* In8P3As5 (R3m), neutral P vacancy (site 1 of 3), 48-atom cell, from the pure elements: MACE-MPA-0 (machine-learned potential) defect formation enthalpy ΔH$_{f}$ 1.93 eV
* Fe$_{15}$Si (Pm$\bar{3}$m), neutral iron vacancy (V$_\text{Fe}$) (site 4 of 4), Fe-rich case, periodic cell with 32 atoms: TM (remark: doubtful: it includes the strain energy of another functional's geometry) defect formation enthalpy ΔH$_{f}$ 2.54 eV
* ScHf6N8 (Fm-3m), neutral B interstitial, 60-atom cell, from the pure elements: OFR2 (remark: doubtful: it includes the strain energy of another functional's geometry) defect formation enthalpy ΔH$_{f}$ 0.94 eV
* cubic spinel CuRh$_{2}$O$_{4}$, neutral copper vacancy (V$_\text{Cu}$), 28 atoms per supercell, pure elements as reference: MACE-MPA-0 (machine-learned potential) defect formation enthalpy ΔH$_{f}$ 0.87 eV
* Ba$_{3}$Sc$_{2}$ZrO$_{9}$ (P$\bar{3}$m1), neutral interstitial oxygen (O$_\text{i}$), 30 atoms per supercell, pure elements as reference: MACE-MPA-0 (machine-learned potential) defect formation enthalpy ΔH$_{f}$ 0.63 eV
* BaSn$_{2}$O$_{3}$ (Pca2$_{1}$), neutral tin vacancy (V$_\text{Sn}$) (site 2 of 2), 24 atoms per supercell, pure elements as reference: WC (remark: doubtful: it includes the strain energy of another functional's geometry) defect formation enthalpy ΔH$_{f}$ 2.26 eV
* Zr$_{3}$TiN$_{4}$ (Cmmm), neutral titanium vacancy (V$_\text{Ti}$), 32 atoms per supercell, pure elements as reference: DFT (LDA) (remark: doubtful: it includes the strain energy of another functional's geometry) defect formation enthalpy ΔH$_{f}$ 3.52 eV
* CaIn$_{3}$ (P6$_{3}$/mmc), neutral interstitial boron atom (B$_\text{i}$), Ca-rich case, periodic cell with 24 atoms: DFT (LDA) (remark: doubtful: it includes the strain energy of another functional's geometry) defect formation enthalpy ΔH$_{f}$ 1.87 eV
* VCuAl (I4mm), neutral vanadium vacancy (Vac$_\text{V}$), 27 atoms per supercell, pure elements as reference: DFT-HSE06 (remark: doubtful: it includes the strain energy of another functional's geometry) defect formation enthalpy ΔH$_{f}$ 1.55 eV
* TaW$_{3}$S$_{7}$Se (Pm), neutral antisite selenium on the sulfur sublattice (Se$_\text{S}$) (site 2 of 7), 24 atoms per supercell, pure elements as reference: HSE06+D3(BJ) (remark: doubtful: it includes the strain energy of another functional's geometry) defect formation enthalpy ΔH$_{f}$ 0.45 eV
* ScHfIrRh (F$\bar{4}$3m), neutral antisite hafnium on the rhodium sublattice (Hf$_\text{Rh}$), 32 atoms per supercell, pure elements as reference: DFT-r2SCAN defect formation enthalpy ΔH$_{f}$ 3.21 eV
* MnNi$_{2}$Al$_{4}$ (R$\bar{3}$m), neutral nickel vacancy (V$_\text{Ni}$), 28 atoms per supercell, pure elements as reference: SevenNet-l3i5 (machine-learned potential) defect formation enthalpy ΔH$_{f}$ 1.89 eV
* NaCd2InS4 (I-42m), neutral In-on-Na antisite, 32-atom cell, from the pure elements: SevenNet-0 (machine-learned potential) defect formation enthalpy ΔH$_{f}$ 1.30 eV
* MgMn$_{2}$Pd$_{5}$ (I4/mmm), neutral palladium vacancy (V$_\text{Pd}$) (next to 2 Mg, 4 Mn and 6 Pd), 32 atoms per supercell, pure elements as reference: PET-OMat-S (machine-learned potential) defect formation enthalpy ΔH$_{f}$ 1.70 eV
* Ag$_{3}$SiTe$_{4}$ (Pmn2$_{1}$), neutral silicon vacancy (V$_\text{Si}$), 32 atoms per supercell, pure elements as reference: DFT-r2SCAN (remark: doubtful: it includes the strain energy of another functional's geometry) defect formation enthalpy ΔH$_{f}$ 1.61 eV
* Ca$_{3}$Mg$_{2}$Ga$_{4}$ (C2/m), neutral interstitial hydrogen atom (H$_\text{i}$), 27 atoms per supercell, pure elements as reference: PET-MAD-S 1.6 (machine-learned potential) defect formation enthalpy ΔH$_{f}$ -0.24 eV